DFT results

crystal & space group & system & method & result \\
\hline
sapphire (aluminum(III) oxide) & - & Mg_Al–C_Al complex, charge -1, spin 1/2, about C1 symmetry, nucleus: Al with 6 O at 1.82 to 2.12 Å, 3.18 Å from the atom with the most spin & HSE06 & ²⁷Al quadrupolar coupling constant 5.45 MHz; asymmetry parameter η 0.31; spin-up minus spin-down electron count in the atom's Voronoi cell 0.010 electrons; s contribution to the site's PAW-sphere spin magnetisation 0.002 electrons; atomic p spin population ρp (PAW sphere) 0.003 electrons; integrated d spin density inside the atomic PAW sphere 0.001 electrons \\
wurtzite aluminium nitride & P6₃mc, no. 186 & Sc_Al–Hf_Al complex, charge -1, spin 1, about Cs symmetry, nucleus: Al with 4 N at 1.88 to 1.90 Å, 5.39 Å from the atom with the most spin, mean of 2 alike & DD-PBE0 on HSE06 geometries & ²⁷Al quadrupolar coupling constant 1.91 MHz; spin-up minus spin-down electron count in the atom's Voronoi cell 0.003 electrons \\